DFT results

Formula  System  Theory  Remark  Result
amorphous Ga-Zn oxide (Ga:Zn = 5:1)  O atom (bonded to 2 Ga and 2 Zn; 2.44 Å from the defect) at an O vacancy holding two H (charge 0; as two H on metals; the missing O was bonded to 3 Ga; nearest metals Ga at 1.8 Å, Ga at 2.1 Å, Ga at 2.2 Å, Ga at 3.1 Å and Zn at 3.4 Å)  r2SCAN  not checked against measurements; a learned potential made the glass; with the core hole its sign may differ  ΔEB(O 1s, initial state) with respect to the pristine-film O average 0.08 eV; initial-state chemical shift of the O 1s XPS binding energy from the same atom's defect-free value -0.12 eV
amorphous In-Ga oxide (In:Ga = 1:5)  O atom (bonded to 3 Ga; to 1 In and 2 Ga without the defect; 2.00 Å from the defect) at an O vacancy with one H 3.0 Å away (charge -1; as H on metal; the missing O was bonded to 3 Ga; the metals nearest to the vacant site are Ga at 1.4 Å, Ga at 1.7 Å, Ga at 2.2 Å, Ga at 3.5 Å and Ga at 3.5 Å)  r2SCAN  not checked against measurements; a learned potential made the glass; metals trap two of the electrons, and in HSE06 such forms are almost never as stable as charge +1; includes a lasting rearrangement of the glass; without the cell's charged background, about 0.2 eV higher per unit of positive charge; with the core hole its sign may differ  ΔEB(O 1s, initial state) with respect to the pristine-film O average 0.04 eV; initial-state chemical shift of the O 1s XPS binding energy from the same atom's defect-free value 0.70 eV
In-Ga-O in the amorphous phase (In:Ga at. ratio 1:2)  O atom (bonded to 3 Ga; 3.84 Å from the defect) at interstitial H (charge -1; as a hydroxyl; nearest metals Ga at 2.5 Å, Ga at 2.6 Å, In at 2.6 Å, Ga at 2.8 Å and In at 2.8 Å)  r2SCAN  not checked against measurements; a learned potential made the glass; metals trap two of the electrons, and in HSE06 such forms are almost never as stable as charge +1; includes a lasting rearrangement of the glass; without the cell's charged background, about 0.2 eV higher per unit of positive charge; with the core hole its sign may differ  ΔEB(O 1s, initial state) with respect to the pristine-film O average 0.15 eV; initial-state chemical shift of the O 1s XPS binding energy from the same atom's defect-free value 0.04 eV
In-Zn-O in the amorphous phase (In:Zn at. ratio 2:1)  O atom (bonded to 3 In and 1 Zn; 3.03 Å from the defect) at interstitial H (charge +1; as a hydroxyl; nearest metals In at 2.7 Å, In at 2.8 Å, Zn at 2.8 Å, In at 2.9 Å and In at 3.1 Å)  r2SCAN  not checked against measurements; a learned potential made the glass; without the cell's charged background, about 0.2 eV higher per unit of positive charge; with the core hole its sign may differ  ΔEB(O 1s, initial state) with respect to the pristine-film O average -0.14 eV; initial-state chemical shift of the O 1s XPS binding energy from the same atom's defect-free value 0.05 eV
Ga-Zn-O in the amorphous phase (Ga:Zn at. ratio 1:5)  O atom (bonded to 1 Ga and 3 Zn; 3.12 Å from the defect) at an O vacancy holding one H (charge +1; as H on metal; the missing O was bonded to 1 Ga and 3 Zn; nearest metals Zn at 1.7 Å, Zn at 2.1 Å, Zn at 2.2 Å, Ga at 3.0 Å and Zn at 3.4 Å)  r2SCAN  not checked against measurements; a learned potential made the glass; without the cell's charged background, about 0.2 eV higher per unit of positive charge; with the core hole its sign may differ  ΔEB(O 1s, initial state) with respect to the pristine-film O average 0.61 eV; initial-state chemical shift of the O 1s XPS binding energy from the same atom's defect-free value 0.00 eV
In-Zn-O in the amorphous phase (In:Zn at. ratio 1:3)  O atom (neighbours Zn at 1.85 Å (which has 3 O), Zn at 1.89 Å (4 O), Zn at 1.89 Å (4 O); 3.74 Å from the defect) at an O vacancy (charge 0; the missing O was bonded to 1 In and 3 Zn; nearest metals Zn at 1.8 Å, Zn at 1.9 Å, In at 2.2 Å, Zn at 2.8 Å and Zn at 3.4 Å)  r2SCAN  not checked against measurements; a learned potential made the glass; with the core hole its sign may differ  ΔEB(O 1s, initial state) with respect to the pristine-film O average -0.12 eV; initial-state chemical shift of the O 1s XPS binding energy from the same atom's defect-free value -0.40 eV
In-Zn-O in the amorphous phase (In:Zn at. ratio 1:1)  O atom (bonded to 2 In and 2 Zn; 3.56 Å from the defect) at an O vacancy holding two H (charge 0; as two H on metals; the missing O was bonded to 3 In and 1 Zn; nearest metals Zn at 1.9 Å, In at 2.1 Å, In at 2.2 Å, In at 2.8 Å and In at 3.0 Å)  r2SCAN  not checked against measurements; a learned potential made the glass; with the core hole its sign may differ  ΔEB(O 1s, initial state) with respect to the pristine-film O average 0.39 eV; initial-state chemical shift of the O 1s XPS binding energy from the same atom's defect-free value 0.06 eV
a-InGaZnO (In:Ga:Zn = 3:2:1)  O atom (bonded to 2 In and 2 Ga; to 1 In and 2 Ga without the defect; 2.56 Å from the defect) at an O vacancy holding one H (charge -1; as H on metal; the missing O was bonded to 1 In, 1 Ga and 1 Zn; nearest metals In at 1.9 Å, Ga at 2.0 Å, Zn at 2.4 Å, In at 2.5 Å and Ga at 3.0 Å)  r2SCAN  not checked against measurements; a learned potential made the glass; it may ionize in a larger cell; metals trap two of the electrons, and in HSE06 such forms are almost never as stable as charge +1; includes a lasting rearrangement of the glass; without the cell's charged background, about 0.2 eV higher per unit of positive charge; with the core hole its sign may differ  ΔEB(O 1s, initial state) with respect to the pristine-film O average -0.05 eV; initial-state chemical shift of the O 1s XPS binding energy from the same atom's defect-free value 0.30 eV
a-InGaZnO (In:Ga:Zn = 3:1:1)  O atom (bonded to 2 In and 2 Ga; 2.82 Å from the defect) at interstitial H (charge +1; as a hydroxyl; nearest metals Zn at 2.2 Å, In at 2.4 Å, In at 2.6 Å, Ga at 2.6 Å and In at 2.9 Å)  r2SCAN  not checked against measurements; a learned potential made the glass; without the cell's charged background, about 0.2 eV higher per unit of positive charge; with the core hole its sign may differ  ΔEB(O 1s, initial state) with respect to the pristine-film O average 0.31 eV; initial-state chemical shift of the O 1s XPS binding energy from the same atom's defect-free value -0.03 eV
a-InGaZnO (In:Ga:Zn = 2:1:1)  O atom (bonded to 3 In and 1 Ga; 2.57 Å from the defect) at an O vacancy holding two H (charge 0; as two H on metals; the missing O was bonded to 3 In; nearest metals In at 1.9 Å, In at 2.1 Å, In at 2.3 Å, In at 3.1 Å and Ga at 3.4 Å)  r2SCAN  not checked against measurements; a learned potential made the glass; with the core hole its sign may differ  ΔEB(O 1s, initial state) with respect to the pristine-film O average -0.10 eV; initial-state chemical shift of the O 1s XPS binding energy from the same atom's defect-free value 0.21 eV
Ga-Zn-O in the amorphous phase (Ga:Zn at. ratio 1:2)  O atom (bonded to 1 Ga and 2 Zn; 3.58 Å from the defect) at an O vacancy holding two H (charge +2; as one H on metal and a hydroxyl; the missing O was bonded to 4 Zn; nearest metals Zn at 1.8 Å, Zn at 1.9 Å, Zn at 2.1 Å, Zn at 2.4 Å and Zn at 3.4 Å)  r2SCAN  not checked against measurements; a learned potential made the glass; without the cell's charged background, about 0.2 eV higher per unit of positive charge; with the core hole its sign may differ  ΔEB(O 1s, initial state) with respect to the pristine-film O average 0.13 eV; initial-state chemical shift of the O 1s XPS binding energy from the same atom's defect-free value 0.22 eV
In-Zn-O in the amorphous phase (In:Zn at. ratio 5:1)  O atom (bonded to 3 In and 1 Zn; 3.62 Å from the defect) at interstitial H (charge -1; as a hydroxyl; nearest metals Zn at 2.5 Å, Zn at 2.6 Å, In at 2.7 Å, In at 2.7 Å and In at 2.8 Å)  r2SCAN  not checked against measurements; a learned potential made the glass; it may ionize in a larger cell; metals trap two of the electrons, and in HSE06 such forms are almost never as stable as charge +1; without the cell's charged background, about 0.2 eV higher per unit of positive charge; with the core hole its sign may differ  ΔEB(O 1s, initial state) with respect to the pristine-film O average 0.24 eV; initial-state chemical shift of the O 1s XPS binding energy from the same atom's defect-free value -0.08 eV
a-InGaZnO (In:Ga:Zn = 2:3:1)  O atom (bonded to 1 In and 2 Ga; 2.71 Å from the defect) at an O vacancy holding one H (charge +1; as H on metal; the missing O was bonded to 2 In and 1 Ga; nearest metals Ga at 1.9 Å, In at 1.9 Å, In at 2.5 Å, Ga at 2.9 Å and Zn at 3.0 Å)  r2SCAN  not checked against measurements; a learned potential made the glass; without the cell's charged background, about 0.2 eV higher per unit of positive charge; with the core hole its sign may differ  ΔEB(O 1s, initial state) with respect to the pristine-film O average 0.79 eV; initial-state chemical shift of the O 1s XPS binding energy from the same atom's defect-free value 0.29 eV
a-InGaZnO (In:Ga:Zn = 1:3:6)  O atom (neighbours Zn at 1.93 Å (which has 4 O), Zn at 1.96 Å (4 O), Zn at 1.99 Å (4 O), Zn at 2.04 Å (4 O)), defect-free quenched configuration #6  r2SCAN  not checked against measurements; a learned potential made the glass  ΔEB(O 1s, initial state) with respect to the pristine-film O average 0.19 eV
In-Ga-O in the amorphous phase (In:Ga at. ratio 1:1)  O atom (neighbours Ga at 1.88 Å (which has 4 O), In at 2.05 Å (4 O), In at 2.13 Å (5 O)), defect-free quenched configuration #7  r2SCAN  not checked against measurements; a learned potential made the glass  ΔEB(O 1s, initial state) with respect to the pristine-film O average 0.53 eV
In-Zn-O in the amorphous phase (In:Zn at. ratio 1:5)  O atom (bonded to 2 In and 2 Zn; 2.76 Å from the defect) at interstitial H (charge -1; as a hydroxyl; nearest metals Zn at 2.4 Å, Zn at 2.4 Å, Zn at 2.6 Å, Zn at 2.8 Å and In at 2.9 Å)  r2SCAN  not checked against measurements; a learned potential made the glass; it may ionize in a larger cell; metals trap two of the electrons, and in HSE06 such forms are almost never as stable as charge +1; without the cell's charged background, about 0.2 eV higher per unit of positive charge; with the core hole its sign may differ  ΔEB(O 1s, initial state) with respect to the pristine-film O average 0.27 eV; initial-state chemical shift of the O 1s XPS binding energy from the same atom's defect-free value 0.21 eV
amorphous InGaZnO₄ generated with a cooling rate of 270 K/ps  O atom (bonded to 1 Ga and 2 Zn; 3.74 Å from the defect) at interstitial H (charge -1; as a hydroxyl; nearest metals Zn at 2.3 Å, Zn at 2.4 Å, In at 3.0 Å, Ga at 3.0 Å and In at 3.0 Å)  r2SCAN  not checked against measurements; a learned potential made the glass; metals trap two of the electrons, and in HSE06 such forms are almost never as stable as charge +1; without the cell's charged background, about 0.2 eV higher per unit of positive charge; with the core hole its sign may differ  ΔEB(O 1s, initial state) with respect to the pristine-film O average -0.35 eV; initial-state chemical shift of the O 1s XPS binding energy from the same atom's defect-free value 0.17 eV
a-InGaZnO (In:Ga:Zn = 1:4:1)  O atom (neighbours Ga at 1.87 Å (which has 4 O), Ga at 1.90 Å (5 O), Zn at 2.00 Å (4 O)), defect-free quenched configuration #4  r2SCAN  not checked against measurements; a learned potential made the glass  ΔEB(O 1s, initial state) with respect to the pristine-film O average -0.33 eV
non-crystalline Ga₂O₃  O atom (bonded to 3 Ga; 2.69 Å from the defect) at an O vacancy (charge 0; the missing O was bonded to 3 Ga; nearest metals Ga at 1.5 Å, Ga at 1.6 Å, Ga at 2.1 Å, Ga at 3.2 Å and Ga at 3.4 Å)  r2SCAN  not checked against measurements; a learned potential made the glass; with the core hole its sign may differ  ΔEB(O 1s, initial state) with respect to the pristine-film O average -0.42 eV; initial-state chemical shift of the O 1s XPS binding energy from the same atom's defect-free value 0.03 eV
Ga-Zn-O in the amorphous phase (Ga:Zn at. ratio 2:1)  O atom (bonded to 2 Ga and 1 Zn; to 3 Ga and 1 Zn without the defect; 2.59 Å from the defect) at an O vacancy holding two H (charge +2; as one H on metal and a hydroxyl; the missing O was bonded to 2 Ga and 1 Zn; nearest metals Ga at 1.7 Å, Zn at 2.0 Å, Ga at 2.5 Å, Zn at 2.9 Å and Ga at 3.1 Å)  r2SCAN  not checked against measurements; a learned potential made the glass; includes a lasting rearrangement of the glass; without the cell's charged background, about 0.2 eV higher per unit of positive charge; with the core hole its sign may differ  ΔEB(O 1s, initial state) with respect to the pristine-film O average 0.02 eV; initial-state chemical shift of the O 1s XPS binding energy from the same atom's defect-free value -0.40 eV
a-InGaZnO (In:Ga:Zn = 4:1:1)  O atom (bonded to 3 In and 1 Zn; 2.89 Å from the defect) at an O vacancy holding two H (charge 0; as two H on metals; the missing O was bonded to 3 In; nearest metals In at 2.1 Å, In at 2.2 Å, In at 2.2 Å, In at 3.0 Å and In at 3.4 Å)  r2SCAN  not checked against measurements; a learned potential made the glass; with the core hole its sign may differ  ΔEB(O 1s, initial state) with respect to the pristine-film O average 0.28 eV; initial-state chemical shift of the O 1s XPS binding energy from the same atom's defect-free value -0.01 eV
amorphous In-Ga oxide (In:Ga = 3:1)  O atom (bonded to 3 In and 1 Ga; 3.91 Å from the defect) at an O vacancy holding two H (charge 0; as two H on metals; the missing O was bonded to 2 In and 2 Ga; nearest metals Ga at 1.8 Å, In at 2.3 Å, Ga at 2.5 Å, In at 2.6 Å and Ga at 3.5 Å)  r2SCAN  not checked against measurements; a learned potential made the glass; with the core hole its sign may differ  ΔEB(O 1s, initial state) with respect to the pristine-film O average 0.42 eV; initial-state chemical shift of the O 1s XPS binding energy from the same atom's defect-free value 0.04 eV
a-InGaZnO (In:Ga:Zn = 5:1:3)  O atom (bonded to 2 In and 2 Zn; 3.65 Å from the defect) at an O vacancy holding two H (charge +2; as one H on metal and a hydroxyl; the missing O was bonded to 2 In and 2 Zn; nearest metals In at 1.9 Å, Zn at 2.1 Å, Zn at 2.2 Å, In at 2.6 Å and Zn at 3.7 Å)  r2SCAN  not checked against measurements; a learned potential made the glass; without the cell's charged background, about 0.2 eV higher per unit of positive charge; with the core hole its sign may differ  ΔEB(O 1s, initial state) with respect to the pristine-film O average 0.01 eV; initial-state chemical shift of the O 1s XPS binding energy from the same atom's defect-free value 0.07 eV
amorphous Ga-Zn oxide (Ga:Zn = 1:1)  O atom (bonded to 2 Ga and 2 Zn; 3.24 Å from the defect) at an O vacancy holding two H (charge +2; as one H on metal and a hydroxyl; the missing O was bonded to 2 Ga and 1 Zn; nearest metals Ga at 1.8 Å, Zn at 2.2 Å, Ga at 2.9 Å, Zn at 3.1 Å and Ga at 3.2 Å)  r2SCAN  not checked against measurements; a learned potential made the glass; without the cell's charged background, about 0.2 eV higher per unit of positive charge; with the core hole its sign may differ  ΔEB(O 1s, initial state) with respect to the pristine-film O average 0.81 eV; initial-state chemical shift of the O 1s XPS binding energy from the same atom's defect-free value -0.25 eV
a-InGaZnO (In:Ga:Zn = 1:1:2)  O atom (bonded to 1 In, 1 Ga and 1 Zn; to 1 In, 1 Ga and 2 Zn without the defect; 3.33 Å from the defect) at interstitial H (charge -1; as H on metal; nearest metals Zn at 1.6 Å, Ga at 1.8 Å, Zn at 2.9 Å, Ga at 3.0 Å and Ga at 3.3 Å)  r2SCAN  not checked against measurements; a learned potential made the glass; usually not the lowest form at this charge; includes a lasting rearrangement of the glass; without the cell's charged background, about 0.2 eV higher per unit of positive charge; with the core hole its sign may differ  ΔEB(O 1s, initial state) with respect to the pristine-film O average -0.40 eV; initial-state chemical shift of the O 1s XPS binding energy from the same atom's defect-free value -0.73 eV
In-Ga-O in the amorphous phase (In:Ga at. ratio 2:1)  O atom (bonded to 2 In and 1 Ga; 3.29 Å from the defect) at an O vacancy (charge 0; the missing O was bonded to 3 In; nearest metals In at 1.7 Å, In at 2.0 Å, In at 2.2 Å, In at 3.2 Å and In at 3.3 Å)  r2SCAN  not checked against measurements; a learned potential made the glass; with the core hole its sign may differ  ΔEB(O 1s, initial state) with respect to the pristine-film O average -0.23 eV; initial-state chemical shift of the O 1s XPS binding energy from the same atom's defect-free value -0.25 eV
a-InGaZnO (In:Ga:Zn = 1:2:1)  O atom (bonded to 1 In, 1 Ga and 1 Zn; 3.12 Å from the defect) at interstitial H (charge -1; as H on metal; nearest metals Zn at 1.7 Å, Ga at 1.9 Å, Zn at 2.4 Å, Ga at 2.5 Å and In at 3.4 Å)  r2SCAN  not checked against measurements; a learned potential made the glass; usually not the lowest form at this charge; without the cell's charged background, about 0.2 eV higher per unit of positive charge; with the core hole its sign may differ  ΔEB(O 1s, initial state) with respect to the pristine-film O average -0.68 eV; initial-state chemical shift of the O 1s XPS binding energy from the same atom's defect-free value -0.25 eV